crystal & symmetry & system & theory & reflectance at 532 nm [%] & plasmonic quality −ε1/ε2 at 532 nm & lightness L* & redness a* & yellowness b* & chroma C* \\
\hline
PdTe5 & P4/mmm & wavelength: 532, thickness: 10 & DFT-PBEsol & 86 & 2.69 & 94 & -1 & 5 & 5 \\